Computed values

HSE06 run on Y₃Sb₂Se (P3̄m1) (remark: doubtful: it includes the strain energy of another functional's geometry) finished: formation energy = -1.61 eV per atom
PET-OMat-S (machine-learned potential) run on TiMoN (P4/mmm) finished: formation energy = -0.92 eV per atom